According to r2SCAN-L, VCoSi (No. 186) has a N(E) within ~0.2 eV of EF of 0.299 states/eV per atom.

At the DFT (PBEsol) level, Ti₄CuGa₅(110) surface (No. 83) (slab thickness = 8.8 Å) shows a N(E) within ~0.2 eV of EF of 0.951 states/eV per atom.

At the DFT-LDA level, In₂GeSTe₂(110) surface (No. 107) (slab thickness = 11.8 Å) (remark: doubtful) shows a N(E) within ~0.2 eV of EF of 0.312 states/eV per atom.

At the DFT (PBEsol) level, the (100) surface of CrRh2Co (I4/mmm) (5.6 Å film) (remark: doubtful) shows a N(E) within ~0.2 eV of EF of 1.689 states/eV per atom, a spin polarization around the Fermi energy of -1.36 % and a largest atomic spin magnetic moment of 2.555 μB.

At the optB88-vdW level, the (010) surface of Sr2CaIr (Pnma) (9.7 Å film) shows a N(E) within ~0.2 eV of EF of 0.369 states/eV per atom.

According to DFT (PBEsol), Zr₅Rh₄Cu(110) surface (No. 123) (slab thickness = 7.0 Å) has a N(E) within ~0.2 eV of EF of 0.747 states/eV per atom.

According to PBEsol+SOC, the (110) surface of Mn5FeCo4 (P4/mmm) (4.0 Å film) has a N(E) within ~0.2 eV of EF of 1.197 states/eV per atom, a largest atomic spin magnetic moment of 3.823 μB and a maximum on-site orbital magnetic moment (absolute value) of 0.115 μB.

According to HSEsol, La₄GeP₂(110) surface (No. 63) (slab thickness = 8.1 Å) has a N(E) within ~0.2 eV of EF of 0.642 states/eV per atom.